Compound	Method	Remark	Result
a-Zr$_{0.7}$Si$_{0.2}$Al$_{0.1}$O$_{x}$N$_{y}$ (N/(N+O) = 0.29)	r2SCAN+rVV10	a learned potential made the glass	density 4.836 g/cm³; Young modulus 140 GPa; mean coordination of the cations 5.56; mean bond length 2.061 Å; E$_{form}$ -2.86 eV/atom
a-B$_{0.64}$Si$_{0.36}$O$_{x}$N$_{y}$ (N/(N+O) = 0.16)	r2SCAN+rVV10	a learned potential made the glass	density 2.097 g/cm³; Young modulus 53.1 GPa; mean coordination of the cations 3.34; mean bond length 1.497 Å; E$_{form}$ -2.37 eV/atom
amorphous Fe$_{88}$P$_{12}$ alloy	r²SCAN	a learned potential made the glass	density 7.288 g/cm³; mean coordination number 12.4; mean bond length 2.575 Å; E$_{form}$ -0.0144 eV/atom
amorphous Fe$_{58}$P$_{21}$Si$_{11}$W$_{10}$ alloy	r²SCAN	a learned potential made the glass	density 8.148 g/cm³; mean coordination number 11.4; mean bond length 2.559 Å; E$_{form}$ -0.0866 eV/atom